* BaCaTi₂O₆ (barium calcium titanium oxide) (Imm2, orthorhombic), +2% isotropic strain within the (100) plane: CHGNet 0.3.0 (machine-learned potential) energy difference ΔE with respect to the unstrained lattice 6.973 meV/atom, mean in-plane stress σ∥ (positive = tensile) 4.227 GPa
* intermetallic TaNb₃Co₈ (R3m, rhombohedral), -2% isotropic strain within the (0001) plane: PBE (remark: doubtful) energy difference ΔE with respect to the unstrained lattice 15.79 meV/atom